DFT results

| formula | space group | case | theory | remark | electron band mass [mₑ] | lab value |
|---|---|---|---|---|---|---|
| BaSnGe3O9 | P-6c2 | +3.6% biaxial strain in the (10-10) plane | GGA-PBEsol | - | 0.37 | - |
| zinc telluride | - | +3.6% biaxial strain in the (001) plane, other dimensions held | r²SCAN | - | 0.10 | unstrained ZnTe (F-43m): electron mass = 0.124 m_e (conduction band edge) |
| rutile-type zirconia | - | - | r²SCAN | doubtful | 0.80 | - |
| Pb2SnZr3O9 | P4/mmm, No. 123 | - | GGA-PBE | doubtful | 0.27 | - |